Q: What does r2SCAN give for BaTiSe<sub>3</sub> (P6<sub>3</sub>/mmc, #194)?
A: The D<sub>calc</sub> is 5.34 g/cm3, the signed distance to the hull of all other phases (positive above) is 22 meV atom⁻¹, the cohesive energy E<sub>c</sub> is 4.61 eV atom⁻¹ and the total density of states (TDOS) at E<sub>F</sub> is 0.19 per eV per atom.

Q: What does r2SCAN give for GeB<sub>5</sub>O<sub>7</sub>F<sub>3</sub> (Cc, #9)?
A: The D<sub>calc</sub> is 2.91 g/cm3, the signed distance to the hull of all other phases (positive above) is 7 meV atom⁻¹ and the cohesive energy E<sub>c</sub> is 6.10 eV atom⁻¹.

Q: What does r2SCAN give for Ca8Si19O40F12 (P1)?
A: The D<sub>calc</sub> is 2.59 g/cm3, the signed distance to the hull of all other phases (positive above) is 46 meV atom⁻¹ and the cohesive energy E<sub>c</sub> is 6.19 eV atom⁻¹.

Task: estimate the r²SCAN+rVV10 result for Hg(SCN)Cl (Pnma, #62).
Answer: D<sub>calc</sub> 4.64 g/cm3, signed distance to the hull of all other phases (positive above) 268 meV atom⁻¹ and cohesive energy E<sub>c</sub> 3.59 eV atom⁻¹

Q: What does r²SCAN+rVV10 give for BiAlBr<sub>6</sub> (R3, #146)?
A: The D<sub>calc</sub> is 4.78 g/cm3, the signed distance to the hull of all other phases (positive above) is 13 meV atom⁻¹ and the cohesive energy E<sub>c</sub> is 2.91 eV atom⁻¹.

Q: What does r2SCAN give for LaYSi<sub>4</sub> (P6/mmm, #191)?
A: The D<sub>calc</sub> is 4.64 g/cm3 and the total density of states (TDOS) at E<sub>F</sub> is 0.432 per eV per atom.

Q: What does r²SCAN+rVV10 give for Hg2InSe3I (P1)?
A: The D<sub>calc</sub> is 6.80 g/cm3, the signed distance to the hull of all other phases (positive above) is 38 meV atom⁻¹ and the cohesive energy E<sub>c</sub> is 2.37 eV atom⁻¹.

Q: What does r²SCAN+rVV10 give for In<sub>13</sub>N<sub>3</sub> (R3m, #160)?
A: The D<sub>calc</sub> is 7.14 g/cm3, the cohesive energy E<sub>c</sub> is 3.06 eV atom⁻¹ and the total density of states (TDOS) at E<sub>F</sub> is 0.26 per eV per atom.

Q: What does r2SCAN give for HfAuAl (Pnma, #62)?
A: The D<sub>calc</sub> is 12.39 g/cm3, the cohesive energy E<sub>c</sub> is 5.05 eV atom⁻¹ and the total density of states (TDOS) at E<sub>F</sub> is 0.42 per eV per atom.

Q: What does r2SCAN give for Y<sub>2</sub>CTe (R-3m, #166)?
A: The D<sub>calc</sub> is 5.88 g/cm3, the signed distance to the hull of all other phases (positive above) is 6 meV atom⁻¹, the cohesive energy E<sub>c</sub> is 5.62 eV atom⁻¹ and the total density of states (TDOS) at E<sub>F</sub> is 0.08 per eV per atom.

Task: estimate the r²SCAN+rVV10 result for USb2O6 (C2/m).
Answer: D<sub>calc</sub> 7.26 g/cm3, signed distance to the hull of all other phases (positive above) 7 meV atom⁻¹ and cohesive energy E<sub>c</sub> 5.47 eV atom⁻¹

Task: estimate the vdW-DF3-opt2 result for Cs<sub>4</sub>Ag<sub>3</sub>Cl<sub>3</sub> (P321, #150) (NSP calculation).
Answer: D<sub>calc</sub> 4.24 g/cm3 and total density of states (TDOS) at E<sub>F</sub> 0.154 per eV per atom

Task: estimate the r2SCAN result for KPdH2 (P4/mmm).
Answer: D<sub>calc</sub> 4.34 g/cm3, cohesive energy E<sub>c</sub> 2.68 eV atom⁻¹ and total density of states (TDOS) at E<sub>F</sub> 0.113 per eV per atom

Task: estimate the r²SCAN+rVV10 result for SrRhGe (P4/nmm, #129).
Answer: D<sub>calc</sub> 5.93 g/cm3, signed distance to the hull of all other phases (positive above) -1 meV atom⁻¹, cohesive energy E<sub>c</sub> 4.69 eV atom⁻¹ and total density of states (TDOS) at E<sub>F</sub> 0.46 per eV per atom

Q: What does r²SCAN+rVV10 give for KSnSb (P6<sub>3</sub>mc, #186)?
A: The D<sub>calc</sub> is 4.31 g/cm3, the signed distance to the hull of all other phases (positive above) is -46 meV atom⁻¹ and the cohesive energy E<sub>c</sub> is 2.82 eV atom⁻¹.

Task: estimate the r2SCAN result for ZrIrSb (F-43m).
Answer: D<sub>calc</sub> 10.61 g/cm3, signed distance to the hull of all other phases (positive above) -350 meV atom⁻¹ and cohesive energy E<sub>c</sub> 6.21 eV atom⁻¹

Task: estimate the r2SCAN result for VW (P4/nmm, #129).
Answer: D<sub>calc</sub> 13.40 g/cm3, signed distance to the hull of all other phases (positive above) 19 meV atom⁻¹, cohesive energy E<sub>c</sub> 6.38 eV atom⁻¹ and total density of states (TDOS) at E<sub>F</sub> 0.90 per eV per atom

Task: estimate the r2SCAN result for perovskite CdTiO<sub>3</sub> (Pnma, #62).
Answer: D<sub>calc</sub> 6.30 g/cm3, signed distance to the hull of all other phases (positive above) 27 meV atom⁻¹ and cohesive energy E<sub>c</sub> 5.38 eV atom⁻¹
When it is measured, the density is 6.5 g/cm³ (orthorhombic, 298 K).

Q: What does r2SCAN give for PbVO4 (I41/amd)?
A: The D<sub>calc</sub> is 6.38 g/cm3, the signed distance to the hull of all other phases (positive above) is 143 meV atom⁻¹, the cohesive energy E<sub>c</sub> is 5.01 eV atom⁻¹ and the total density of states (TDOS) at E<sub>F</sub> is 0.37 per eV per atom.

Q: What does r2SCAN give for LiMg<sub>2</sub>Au (F-43m, #216)?
A: The D<sub>calc</sub> is 6.01 g/cm3, the signed distance to the hull of all other phases (positive above) is 126 meV atom⁻¹, the cohesive energy E<sub>c</sub> is 2.47 eV atom⁻¹ and the total density of states (TDOS) at E<sub>F</sub> is 0.30 per eV per atom.

Task: estimate the r2SCAN result for HfTcSb (I4/mmm, #139).
Answer: D<sub>calc</sub> 10.85 g/cm3, signed distance to the hull of all other phases (positive above) -28 meV atom⁻¹, cohesive energy E<sub>c</sub> 5.53 eV atom⁻¹ and total density of states (TDOS) at E<sub>F</sub> 0.50 per eV per atom

Task: estimate the r2SCAN result for Sn2AsSe (R-3m).
Answer: D<sub>calc</sub> 6.44 g/cm3, signed distance to the hull of all other phases (positive above) 72 meV atom⁻¹, cohesive energy E<sub>c</sub> 3.17 eV atom⁻¹ and total density of states (TDOS) at E<sub>F</sub> 0.53 per eV per atom

Q: What does r2SCAN give for AgAu<sub>2</sub> (I4/mmm, #139)?
A: The D<sub>calc</sub> is 15.90 g/cm3, the signed distance to the hull of all other phases (positive above) is 7 meV atom⁻¹ and the total density of states (TDOS) at E<sub>F</sub> is 0.26 per eV per atom.

Q: What does vdW-DF-cx give for scheelite-type BiAsO<sub>4</sub>?
A: The D<sub>calc</sub> is 7.61 g/cm3 and the signed distance to the hull of all other phases (positive above) is -150 meV atom⁻¹.
Measurements on BiAsO4 (I41/a) find a density of 7.64 g/cm³ (tetrarooseveltite, scheelite type, from X-ray cell).